Q: What does DFT (LDA) give for a sheet of ordered InSe₀.₅S₀.₅ [#160] (4-layer) (remark: doubtful)?
A: The VBM depth below vacuum is 5.34 eV.

Task: estimate the DFT-PBE result for the (010) face of orthorhombic LaTaO₄ (d_slab = 7.5 Å).
Answer: nearest-neighbor distance averaged over all atoms 2.032 Å, film thickness (nucleus to nucleus) 5.701 Å and minimum interatomic distance 1.879 Å

Q: What does SevenNet-0+D3(BJ) (machine-learned potential) give for the (112̄0) face of ordered In₀.₅Ga₀.₅P₀.₅As₀.₅ [#156] (d_slab = 4.1 Å)?
A: The E_surf is 0.61 J/m².

Task: estimate the DFT (LDA) result for a sheet of WMoTe4 [Pmn21] (1 layer) (remark: doubtful: it includes the strain energy of another functional's geometry).
Answer: formation energy -0.14 eV/atom